Calculated properties

CrIr4 (I4/m), (001) surface, 9.4 Å film | DFT (PBEsol) | density of states N(E) averaged over approximately E_F ± 0.2 eV: 1.119 states/eV per atom | spin polarization around the Fermi energy: 10.62 % | largest on-site spin moment: 2.580 Bohr magnetons
Ta2Pt4Ni3 (C2/m, #12) | HSE06 hybrid DFT | density of states N(E) averaged over approximately E_F ± 0.2 eV: 0.433 states/eV per atom
tricopper silicide (Pm-3m, #221), (111) facet, t_film = 8.3 Å | r2SCAN meta-GGA | density of states N(E) averaged over approximately E_F ± 0.2 eV: 0.337 states/eV per atom
BaCoSi2 (Pmmn, #59) | vdW-DF3-opt1 | density of states N(E) averaged over approximately E_F ± 0.2 eV: 0.542 states/eV per atom
BaIr2In5 (Immm, #71), (100) facet, t_film = 6.5 Å | r2SCAN meta-GGA | density of states N(E) averaged over approximately E_F ± 0.2 eV: 0.499 states/eV per atom
Hf2BN (Cmcm, #63) | mBEEF | density of states N(E) averaged over approximately E_F ± 0.2 eV: 0.272 states/eV per atom
TiSnSe4 (C2/m, #12), nanosheet, 1L | TM | density of states N(E) averaged over approximately E_F ± 0.2 eV: 0.217 states/eV per atom
TaPtCuZn (F-43m), (110) surface, 17.4 Å film | AM05 | density of states N(E) averaged over approximately E_F ± 0.2 eV: 0.543 states/eV per atom
CaIn3Bi2 (C2/c, #15), (110) facet, t_film = 11.2 Å | DFT (PBEsol) | density of states N(E) averaged over approximately E_F ± 0.2 eV: 0.366 states/eV per atom
Ti2Ta4Nb (P-1, #2), (010) facet, t_film = 12.2 Å | HSE06 hybrid DFT | density of states N(E) averaged over approximately E_F ± 0.2 eV: 0.924 states/eV per atom
V2MoMn (F-43m, #216), (110) facet, t_film = 10.4 Å | N12 | density of states N(E) averaged over approximately E_F ± 0.2 eV: 1.063 states/eV per atom
TiMo2NbC4 (C2/m, #12), (010) facet, t_film = 7.7 Å | r²SCAN+SOC | density of states N(E) averaged over approximately E_F ± 0.2 eV: 0.525 states/eV per atom